DFT results

crystal	symmetry	system	theory	mean-field Néel temperature T_N from disordered spin configurations [K]
Ga5Fe12V6Ge	No. 65	transition: Néel	r2SCAN disordered spins	997